Calculated properties

r2SCAN meta-GGA gives Nd2ScRhO6 (P21/c) (remark: 4f levels left out) an E above hull of 0.0 meV/atom and a crystallographic density D_x of 7.06 g/cm^3. r2SCAN meta-GGA predicts that spinel CuZr2S4 has a real relative permittivity (n² − k²) at 633 nm of 7.9 and an imaginary part of the dielectric constant at a wavelength of 633 nm of 11. r2SCAN+rVV10 gives ScOI (#12) an average atomic basin volume of scandium from Bader analysis of 9.6 Å³, an average atomic basin volume of oxygen from Bader analysis of 12.8 Å³ and an average atomic basin volume of iodine from Bader analysis of 44.4 Å³. r2SCAN meta-GGA gives Pd8Si2Te (#12) an average Pd Bader charge of -0.27 e, an average Si Bader charge of 0.95 e and an average Te Bader charge of 0.23 e.